Formula  Symmetry  Case  Theory  Remark  Calculated gap between filled and empty levels [eV]
W2MoSe2Te4  #187  neutral interstitial W (W_i), calculated in a cell of 36 atoms  TASK  doubtful: the moment doesn't fit the electron count, so bands are partly filled on this k-mesh  0.000
Ag2GeSTe2  #8  substitutional Zn on the Ag site (Zn_Ag), substitution level 1/12  r²SCAN  -  0.000
In2NP  #8  neutral O in an interstitial position (O_i), calculated in a cell of 36 atoms  HSE06  -  0.108
CdBi2PbO6  #146  substitutional P on the O site (P_O) (site 1 of 2), substitution level 1/24  r²SCAN  -  0.577